DFT results

- ordered CoAl₀.₅Ga₀.₅ (space group Fm3̄m): GGA-PBEsol elastic stiffness coefficient c44 141.2 GPa, VRH Poisson's ratio 0.290, longitudinal wave velocity of the polycrystalline aggregate 6.457 km s⁻¹, vt (polycrystal) 3.509 km s⁻¹, Debye temperature from elastic constants 518.9 K
- ordered Si₀.₅Ge₀.₅ (space group P3̄m1): GGA-PBE elastic stiffness coefficient c44 43.37 GPa
- ordered Ga₀.₅Al₀.₅P (space group P4̄m2): MACE-MPA-0 (machine-learned potential) elastic stiffness coefficient c44 56.80 GPa
- F₂STi (space group P4/mmm): r2SCAN meta-GGA elastic stiffness coefficient c44 37.71 GPa, VRH Poisson's ratio 0.274, longitudinal wave velocity of the polycrystalline aggregate 8.003 km s⁻¹, vt (polycrystal) 4.467 km s⁻¹, Debye temperature from elastic constants 570.4 K
- Cd3SeTe2 (space group I-4m2): Stillinger-Weber (force field) elastic stiffness coefficient c44 26.68 GPa, VRH Poisson's ratio 0.288, longitudinal wave velocity of the polycrystalline aggregate 3.611 km s⁻¹, vt (polycrystal) 1.972 km s⁻¹, Debye temperature from elastic constants 206.7 K
- Bi₂CdO₆ (space group P4₂/mnm): MACE-MPA-0 (machine-learned potential) elastic stiffness coefficient c44 38.36 GPa, VRH Poisson's ratio 0.316, longitudinal wave velocity of the polycrystalline aggregate 4.590 km s⁻¹, vt (polycrystal) 2.380 km s⁻¹, Debye temperature from elastic constants 323.9 K
- ZrSe2 (space group P-3m1), at 3 GPa: PBE+D3(BJ) elastic stiffness coefficient c44 27.76 GPa, VRH Poisson's ratio 0.232
- CoGa₂Ru (space group P4/mmm): PET-OMat-S (machine-learned potential) elastic stiffness coefficient c44 86.30 GPa, VRH Poisson's ratio 0.310, longitudinal wave velocity of the polycrystalline aggregate 5.420 km s⁻¹, vt (polycrystal) 2.842 km s⁻¹, Debye temperature from elastic constants 402.5 K
- CdMgSe₅Zn₃ (space group R3m): PET-OMat-S (machine-learned potential) elastic stiffness coefficient c44 18.40 GPa
- Zr2Ta (space group P3m1): EAM (force field) elastic stiffness coefficient c44 37.04 GPa
- MgAg2Al (space group Fm-3m): vdW-DF-C09 elastic stiffness coefficient c44 68.60 GPa, VRH Poisson's ratio 0.320
- CGePb₂ (space group P3m1): PET-OMAD-S (machine-learned potential) elastic stiffness coefficient c44 19.28 GPa
- ZrO2 (space group P42/nmc): rigid-ion Morse (force field) (remark: doubtful: this method may have relaxed the cell to another structure than the given one) elastic stiffness coefficient c44 111.2 GPa, VRH Poisson's ratio 0.274 [experimental value: Poisson's ratio 0.31 (tetragonal, TZP ceramic)]
- GaInN₃Sc (space group P3m1): PET-MAD-S 1.6 (machine-learned potential) elastic stiffness coefficient c44 43.65 GPa, VRH Poisson's ratio 0.325, longitudinal wave velocity of the polycrystalline aggregate 6.427 km s⁻¹, vt (polycrystal) 3.275 km s⁻¹, Debye temperature from elastic constants 455.4 K
- CuInNi₂Sb (space group P3m1): MACE-MPA-0 (machine-learned potential) elastic stiffness coefficient c44 40.52 GPa, VRH Poisson's ratio 0.310, longitudinal wave velocity of the polycrystalline aggregate 4.381 km s⁻¹, vt (polycrystal) 2.301 km s⁻¹, Debye temperature from elastic constants 302.6 K
- N₈Si₃Zr₃ (space group R3): PET-OMat-S (machine-learned potential) elastic stiffness coefficient c44 81.13 GPa, VRH Poisson's ratio 0.287, longitudinal wave velocity of the polycrystalline aggregate 7.277 km s⁻¹, vt (polycrystal) 3.975 km s⁻¹, Debye temperature from elastic constants 575.8 K
- HfMo₂N₂W (space group P4mm): PET-OMat-S (machine-learned potential) elastic stiffness coefficient c44 121.7 GPa, VRH Poisson's ratio 0.288, longitudinal wave velocity of the polycrystalline aggregate 5.986 km s⁻¹, vt (polycrystal) 3.267 km s⁻¹, Debye temperature from elastic constants 465.8 K
- WZ AsIn: GGA-PBEsol elastic stiffness coefficient c44 20.85 GPa
- RuCo2Si6 (space group P-3m1): MACE-MPA-0 (machine-learned potential) elastic stiffness coefficient c44 46.84 GPa, VRH Poisson's ratio 0.406, longitudinal wave velocity of the polycrystalline aggregate 6.480 km s⁻¹, vt (polycrystal) 2.572 km s⁻¹, Debye temperature from elastic constants 362.7 K
- H₂RbTl (space group P4/mmm): GGA-PBEsol (remark: doubtful) elastic stiffness coefficient c44 5.19 GPa, VRH Poisson's ratio 0.258, longitudinal wave velocity of the polycrystalline aggregate 2.419 km s⁻¹, vt (polycrystal) 1.382 km s⁻¹, Debye temperature from elastic constants 170.0 K
- Ga3AlN3Sb (space group P3m1): MACE-MPA-0 (machine-learned potential) (remark: doubtful: it relaxed to a cell whose proportions differ from the given one's by over 8%) elastic stiffness coefficient c44 27.98 GPa, VRH Poisson's ratio 0.321, longitudinal wave velocity of the polycrystalline aggregate 5.106 km s⁻¹, vt (polycrystal) 2.619 km s⁻¹, Debye temperature from elastic constants 356.8 K
- ordered Zn₀.₅Hg₀.₅Te (space group P3m1): PET-MAD-S 1.6 (machine-learned potential) elastic stiffness coefficient c44 10.21 GPa, VRH Poisson's ratio 0.351, longitudinal wave velocity of the polycrystalline aggregate 2.994 km s⁻¹, vt (polycrystal) 1.433 km s⁻¹, Debye temperature from elastic constants 151.3 K
- Fe5CuSe6 (space group R-3): MACE-MPA-0 (machine-learned potential) elastic stiffness coefficient c44 27.72 GPa, VRH Poisson's ratio 0.272, longitudinal wave velocity of the polycrystalline aggregate 3.686 km s⁻¹, vt (polycrystal) 2.064 km s⁻¹, Debye temperature from elastic constants 270.4 K
- B2 AlRu: GGA-PBEsol elastic stiffness coefficient c44 136.7 GPa